Calculations on tetragonal AlInAs2(100) [zincblende (110)] covered by hexagonal Co(10-10), coincidence cell 2 with r2SCAN+rVV10 yield a minimum interfacial distance of 2.28 angstrom and an interface dipole Δ of 0.248 eV.
Calculations on cubic CuCl(110) covered by trigonal Ti2O(01-11) with r2SCAN+rVV10 yield a minimum interfacial distance of 2.48 angstrom and an interface dipole Δ of -1.39 eV.
With r2SCAN+rVV10, we obtain for cubic GaN(110) covered by tetragonal CoPt(100) a minimum interfacial distance of 1.91 angstrom and an interface dipole Δ of -0.328 eV.
With r2SCAN+rVV10, we obtain for orthorhombic GeF2(101) covered by face-centered cubic Pt(111) a minimum interfacial distance of 2.31 angstrom and an interface dipole Δ of 1.03 eV.
Calculations on orthorhombic SrH2(100) covered by orthorhombic WTe2(001) with r2SCAN+rVV10 yield a minimum interfacial distance of 3.00 angstrom and an interface dipole Δ of -0.115 eV.
With r2SCAN+rVV10, we obtain for Fm-3m ThP(100) on R-3c AlF3(11-20) a minimum interfacial distance of 2.39 angstrom and an interface dipole Δ of -2.25 eV.
With r2SCAN+rVV10, we obtain for t-HfO2(100) covered by face-centered cubic Au(111), coincidence cell 4 a minimum interfacial distance of 2.45 angstrom and an interface dipole Δ of 0.961 eV.
With r2SCAN+rVV10, we obtain for orthorhombic CdP2(100) covered by face-centered cubic Al(100) a minimum interfacial distance of 2.48 angstrom and an interface dipole Δ of 0.295 eV.